Calculated properties

Compound, Symmetry, Case, Method, Remark, Cell volume per atom [A^3/atom]
ZrIrSi, P-62m, -, MACE-MPA-0 (machine-learned potential), -, 16.2
BiSbSe₃, #12, -, LDA, -, 26.9
Mg2Sc2Mn, I4/mmm, -, PET-OMat-S (machine-learned potential), -, 20.5
CsMnFeCl6, P-31c, -, r²SCAN, not the ground state, 31.1
FeCu₂Ga₃, #123, -, LDA, -, 12.3
In2AlGaP2As2, Ima2, -, PET-OMat-S (machine-learned potential), -, 25.0
ScInS₂, #164, -, r²SCAN, -, 23.1
Mg3Cu3Bi4, P-43m, -, PBEsol, -, 26.1
CaGeAs2O8, C2/m, -, PBEsol, -, 12.5
ScAgAlSn, Pmmm, -, LDA, -, 18.3
Lu3NiGa2Al3, P-62m, -, r²SCAN, -, 18.3
CoAu₂SnIn, #156, NM calculation, rMS-RPBEl, -, 18.9
C₁₃H₁₇F₂N₅O₂Pt, #2, -, SevenNet-0+D3(BJ) (machine-learned potential), doubtful: it relaxed to a cell whose proportions differ from the given one's by over 8%, 9.4
Nb4CO2N, P4/mmm, -, MACE-MPA-0 (machine-learned potential), doubtful: it relaxed to a cell whose proportions differ from the given one's by over 8%, 11.2
TaNbMo₈, #83, -, r²SCAN, -, 16.1
Hf₃MoCo₂Ge₃, #38, -, r²SCAN, -, 15.6
CdZn5SSe5, P3m1, -, Stillinger-Weber (force field), -, 23.1
Rb₂VBr₂I₄, #139, -, r²SCAN, -, 38.3
MgHg₄S₅, #156, -1% uniaxial deformation along [11̄00], MACE-MPA-0 (machine-learned potential), -, 26.2
Ba₃Sr₅Mg, #44, "biaxial ε∥ = -0.75%, (010) plane", r²SCAN, -, 53.3
YFeIrSi₂, #119, "biaxial ε∥ = +1%, (001) plane", r2SCAN+rVV10, -, 15.7
Hf₂SnSSe₅, #156, "biaxial ε∥ = -2%, (0001) plane", rev-vdW-DF2, -, 24.2
Fe₂Pd₃Pt₂Ni, #38, -, PBEsol, -, 13.5
ZrIr₇, #225, -2% uniaxial deformation along [110], PET-OMat-S (machine-learned potential), -, 14.9